crystal	case	theory	remark	result
bare Ru(0001)	band of the Mo-Cl stretch of Cl bonded to Mo (mixed with the Ru-O stretch of O bonded to Mo and Ru; one mode per cell) at the reacting site before the step MoO2Cl* → MoO2* + Cl* (earlier: MoO2Cl2 dissociates at its bond to Cl), 1.0 nm² cell	rev-vdW-DF2	-	d_avg of the bonds involved in the stretching mode 2.269 angstrom
bare (110)-oriented Mo	band of the C-O stretch of CO bonded to W (2 modes per cell) at the reacting site after the step W(CO)6 → W(CO)5* + CO*, slab model with a cell area of 1.1 nm²	r2SCAN+rVV10	the product may have lower forms	d_avg of the bonds involved in the stretching mode 1.144 angstrom; Cartesian force constant of the bonded pair projected onto the bond axis 104.1 eV/Å²
OH-terminated α-cristobalite SiO2(101) with 4.9 single Si-OH groups per nm²	band of the O-H stretch of hydrogen-bonded OH bonded to Si (mixed with the antisymmetric C-H stretch of CH3 bonded to N; C-H stretch of CH3 bonded to N; the lower in wavenumber of 2 such; one mode per cell) at the reacting site before the step O-Mo(NMe2)3* → O-MoH(NMe2)2* + MeN=CH2 (earlier: Mo(NMe2)4 binds at O-H and loses NMe2 as HNMe2), slab model with a cell area of 1.6 nm²	PBEsol	-	d_avg of the bonds involved in the stretching mode 1.037 angstrom
amorphous InGaZnO4 surface carrying 6.9 × 10¹⁴ OH/cm²	band of the C-N stretch of NH bonded to C and Si (mixed with the rock of CH3 bonded to C; Si-N stretch of NH bonded to C and Si; one mode per cell) at the reacting site before the step O-H* + O-SiH2(NHtBu)* → (O)2SiH2* + tBuNH2 (earlier: SiH2(NHtBu)2 binds at O-H and loses NHtBu as tBuNH2), slab model with a cell area of 1.2 nm²	rev-vdW-DF2	one small patch, and a learned potential made the glass	d_avg of the bonds involved in the stretching mode 1.488 angstrom
bare Ir(111)	band of the C-C stretch of CH bonded to two C and Ir (mixed with the skeletal bend at Ir bonded to two C and 9 Ir; the 3rd highest in wavenumber of 3 such; one mode per cell) at the reacting site after the step RuCp2 → Ru(C5H5)* + C5H5*, 1.0 nm² cell	rev-vdW-DF2	the product may have lower forms	d_avg of the bonds involved in the stretching mode 1.481 angstrom
hydroxylated monoclinic HfO2(-111) slab carrying 2.3 bridging and 2.3 terminal OH groups per square nanometer	band of the antisymmetric Mo-Cl stretch of Cl bonded to Hf and Mo (one mode per cell) at the reacting site after the step O-H* + MoOCl4 → O-MoOCl3* + HCl, slab model with a cell area of 1.3 nm²	rev-vdW-DF2	other bonds also changed, which the equation doesn't show; the product may have lower forms	d_avg of the bonds involved in the stretching mode 2.359 angstrom
TiN(111) capped by a complete O layer occupying the sites the next N layer would take, one O in three bearing H	band of the antisymmetric C-H stretch of CH3 bonded to Si (6 modes per cell) at the reacting site after the step O-H* + SiMe3(NMe2) → O-SiMe3* + HNMe2, slab model with a cell area of 0.9 nm²	PBEsol	an idealized termination; the product may have lower forms	d_avg of the bonds involved in the stretching mode 1.103 angstrom
β-Si3N4(10-10) with 4.5 NH2/nm² and 4.5 NH/nm²	band of the antisymmetric N-H stretch of hydrogen-bonded NH2 bonded to Si (4 modes per cell) at the reacting site before the step N-H* + Hf(NMe2)4 → N-Hf(NMe2)3* + HNMe2, slab model with a cell area of 1.3 nm²	rev-vdW-DF2	-	d_avg of the bonds involved in the stretching mode 1.025 angstrom
clean (0001) face of α-phase Al2O3	band of the Mo-O stretch of O bonded to two Al and Mo (mixed with the Al-O stretch of O bonded to two Al and Mo; one mode per cell) at the reacting site after the step MoCl5 → MoCl4* + Cl*, slab model with a cell area of 1.4 nm²	rev-vdW-DF2	the product may have lower forms	d_avg of the bonds involved in the stretching mode 1.885 angstrom
Si0.5Ge0.5(100) with OH on the Si atom and H on the Ge atom of every dimer, alternating sides along the row	band of the antisymmetric Hf-N stretch of N bonded to two C and Hf (mixed with the rock of CH3 bonded to N; symmetric N-C stretch of CH3 bonded to N; 2 modes per cell) at the reacting site after the step O-H* + Hf(NMe2)4 → O-Hf(NMe2)3* + HNMe2, slab model with a cell area of 1.2 nm²	rev-vdW-DF2	one random arrangement of the alloy; the product may have lower forms	d_avg of the bonds involved in the stretching mode 2.030 angstrom
Ge(111) with 100% of its topmost atoms present as Ge–H (one H each)	band of the antisymmetric Mo-O stretch of O bonded to Mo (one mode per cell) at the reacting site after the step Ge-H* + MoO2Cl2 → Ge-MoO2Cl* + HCl, slab model with a cell area of 1.2 nm²	rev-vdW-DF2	the product may have lower forms	d_avg of the bonds involved in the stretching mode 1.700 angstrom
adsorbate-free hexagonal La2O3(0001)	band of the antisymmetric Si-C stretch of CH3 bonded to Si (mixed with the rock of CH3 bonded to Si; 2 modes per cell) at the reacting site after the step SiMe3(NMe2) → SiMe3* + NMe2*, slab model with a cell area of 1.2 nm²	rev-vdW-DF2	the product may have lower forms	d_avg of the bonds involved in the stretching mode 1.881 angstrom
saturated AlN(10-10) with one Al–OH bond per topmost Al and one N–H bond per topmost N	band of the O-H stretch of OH bonded to Al (one mode per cell) at the reacting site after the step O-H* + MoO2Cl2 → O-MoO2Cl* + HCl, slab model with a cell area of 0.9 nm²	r2SCAN+rVV10	the product may have lower forms	d_avg of the bonds involved in the stretching mode 0.960 angstrom; Cartesian force constant of the bonded pair projected onto the bond axis 50.6 eV/Å²
clean Si(001)-2×1	band of the Si-H stretch of SiH bonded to Ge and two Si (one mode per cell) at the reacting site after the step SiH3Cl(g) → SiH2Cl* + H* (at the two atoms of one dimer (bare Si and bare Ge)), 2.4 nm² cell	rev-vdW-DF2	the product may have lower forms	d_avg of the bonds involved in the stretching mode 1.506 angstrom
hydroxyl-terminated MgO(111) (bridging OH, 13.1 nm⁻²)	band of the C-H stretch of CH3 bonded to N (mixed with the antisymmetric C-H stretch of CH3 bonded to N; the 2nd highest in wavenumber of 3 such; 5 modes per cell) at the reacting site after the step O-H* + Hf(NMe2)4 → O-Hf(NMe2)3* + HNMe2, slab model with a cell area of 0.9 nm²	rev-vdW-DF2	the product may have lower forms	d_avg of the bonds involved in the stretching mode 1.113 angstrom
one-third dissociated H2S monolayer on zinc-blende ZnS(110) (one molecule per surface Zn, fragments SH and H)	band of the Mo-O stretch of O bonded to Mo (the lower in wavenumber of 2 such; one mode per cell) at the reacting site after the step S-H* + MoO2Cl2 → S-MoO2Cl* + HCl, slab model with a cell area of 1.2 nm²	PBEsol	the product may have lower forms	d_avg of the bonds involved in the stretching mode 1.718 angstrom
bare (111)-oriented Rh	band of the O-C stretch of CH3 bonded to O (one mode per cell) at the reacting site before the step OMe* → O* + CH3* (earlier: OMe is adsorbed alone), slab model with a cell area of 1.0 nm²	PBEsol	-	d_avg of the bonds involved in the stretching mode 1.426 angstrom
bare (110) facet of InP	band of the In-Cl stretch of Cl bonded to In (one mode per cell) at the reacting site after the step MoO2Cl2 → MoO2Cl* + Cl*, slab model with a cell area of 1.5 nm²	r2SCAN+rVV10	the product may have lower forms	d_avg of the bonds involved in the stretching mode 2.377 angstrom; Cartesian force constant of the bonded pair projected onto the bond axis 9.6 eV/Å²